First-principles data

formula & symmetry & system & functional & remark & result \\
\hline
Cs3TcO4 & I-42m & - & DFT (PBEsol) & - & mean atomic volume 23.5 A^3/atom \\
NiCuTe & F-43m & (110) surface, 8.2 Å film & DFT-LDA & doubtful: it includes the strain energy of another functional's geometry & E$_{surf}$ 0.96 J m-2 \\
trichromium silicide & Pm-3n & yttrium substituting for chromium (Y$_\text{Cr}$), substituted fraction x = 1/24 & mBEEF & - & electronic density of states near the Fermi level (within about 0.4 eV) 0.652 states/eV per atom \\
Hg2Zn3Se5 & Cm & neutral Se vacancy (site 2 of 5), 30-atom cell, from the pure elements & r2SCAN meta-GGA & - & formation energy E$_f$ 1.45 eV \\